Simulation summary

formula & space group & functional & mean atomic volume [Å³/atom] \\
\hline
BiGa$_2$Cs$_2$AsO & Cm & SCAN+rVV10 & 28.9 \\
Al$_2$In$_6$P$_5$As$_3$ & Cm & r²SCAN & 25.3 \\